Calculated properties

Within r²SCAN, Br migration by the interstitial mechanism in Mo3Si (Pm-3n) (at the highest saddle for diffusion in three dimensions, Br next to 3 Mo and 2 Si) is found to have a minimum Br-Mo distance of 2.30 angstrom, a minimum Br-Si distance of 2.49 angstrom, a separation of the bromine atom from the closest ideal Br-neighboring molybdenum lattice site of 1.73 angstrom and a site-to-site distance d for the Br jump of 1.44 angstrom.